## Rh$_3$Zn$_2$Zr in P$\bar{3}$m1, (10$\bar{1}$0)-oriented surface, 7.5 Å thin film
HSE results
remark: doubtful: it includes the strain energy of another functional's geometry
surface energy γ: 2.12 J/m^2

## Cd5Se2Te3 in Imm2, (100) surface, 4.5 Å film
PBEsol+D3(BJ) results
remark: doubtful: it includes the strain energy of another functional's geometry
surface energy γ: 0.47 J/m^2